Compound  Space group  Case  Theory  Result
orthorhombic vanadium selenide (VSe₂)  Pnma  on the lattice of HfSe2  DFT-HSE06  N(E) within ~0.4 eV of EF 0.336 states/eV per atom; spin polarisation near the Fermi level 6.03 %; maximum local spin moment 2.244 μ_B
tetragonal Rh-Cu-Ni-Al compound Rh₆CuNiAl₄  I4/mmm  -1.5% biaxial strain in the (100) plane  DFT-HSE06  N(E) within ~0.4 eV of EF 0.276 states/eV per atom; spin polarisation near the Fermi level -6.85 %; maximum local spin moment 1.374 μ_B; energy difference ΔE with respect to the unstrained lattice 7.438 meV/atom; mean in-plane stress σ∥ (positive = tensile) -6.404 GPa
monoclinic Mg-Hf-Zr-In compound Mg₆Hf₂ZrIn₃  C2/m  at 4 GPa  DFT (LDA)  N(E) within ~0.4 eV of EF 0.442 states/eV per atom
Pt2SnPb  P-6m2  -  DFT-PBEsol  N(E) within ~0.4 eV of EF 0.423 states/eV per atom; frequency of the highest optical mode at Γ in the computed cell 181.4 cm^-1; alloy formation enthalpy from the P63/mmc parent compounds PtSn and PtPb 13.44 meV/atom
monoclinic HfTiSnPtSe₈  P2/m  -  sX-LDA  N(E) within ~0.4 eV of EF 0.179 states/eV per atom
orthorhombic Au-Ag compound AuAg  Pmma  -  DFT (LDA)  N(E) within ~0.4 eV of EF 0.278 states/eV per atom
orthorhombic LaMn₂Ge₂N  Cmmm  -1% biaxial strain in the (001) plane  DFT-HSE06  N(E) within ~0.4 eV of EF 0.389 states/eV per atom; maximum local spin moment 3.736 μ_B; energy difference ΔE with respect to the unstrained lattice 1.817 meV/atom; mean in-plane stress σ∥ (positive = tensile) -1.708 GPa
orthorhombic Ca-Pd-Au compound Ca₂PdAu  Immm  -  DFT-HSE06  N(E) within ~0.4 eV of EF 0.361 states/eV per atom